magnesium substituting for nickel at the Σ9 (221)[1-10] symmetric tilt grain boundary in CsCl-type NiAl, area per solute atom of 0.74 nm² by RPBE (remark: not checked against measurements) → solute binding energy at the most stable site relative to a substitutional site in bulk NiAl, negative if bound -0.58 eV